1. rhombohedral scandium tungsten nitride ScWN3 (No. 161), at the lattice parameters of YWN3: LDA calculated smallest direct gap 1.457 eV
2. FePd2Ni (P2/m), at 4 GPa: EAM (force field) mean atomic volume 12.9 A^3/atom
3. tetragonal intermetallic NbW8 (No. 139): rev-vdW-DF2 (remark: doubtful: it includes the strain energy of another functional's geometry) formation enthalpy -0.03 eV per atom
4. tetragonal Pt2Ni2GeSi (No. 99): HSE06 formation enthalpy -0.64 eV per atom
5. tetragonal SrIrNiBiSb (No. 129): PBEsol reflectance (589 nm) 43.63 %, index of refraction at 589 nm 2.374, optical extinction coefficient at a wavelength of 589 nm 2.337, index of refraction at 193 nm 1.680, optical extinction coefficient at a wavelength of 193 nm 2.197
6. Sr3V2O8 (R-3m), +1.5% uniaxial strain along [1-100], other dimensions held: r2SCAN nearest-neighbor distance averaged over all atoms 1.891 Å, shortest O–neighbor distance in the first coordination shell 1.698 Å, longest O bond length in the first coordination shell 1.724 Å
7. monoclinic magnesium cadmium zinc sulfide Mg3Cd2Zn3S8 (No. 8), pressure: 12 GPa: HSE06@PBE calculated electronic band gap 3.31 eV
8. tetragonal SrTaNO2 (No. 99): TASK conduction-band effective mass 0.53 mₑ
9. tetragonal BaSrCaFeS6 (No. 131): SOGGA (remark: doubtful: it includes the strain energy of another functional's geometry) formation enthalpy -1.12 eV per atom
10. hexagonal intermetallic NbAlCo (No. 194), at the lattice parameters of NbRuCo: HSE06 calculated electronic band gap 0.00 eV
11. cubic intermetallic TiCu3 (No. 225): PET-OMAD-S (machine-learned potential) softest optical mode frequency at q = 0 (negative if unstable) 152.0 cm-1
12. tetragonal intermetallic W3Cr2 (No. 123): PET-OMat-S (machine-learned potential) formation enthalpy 0.05 eV per atom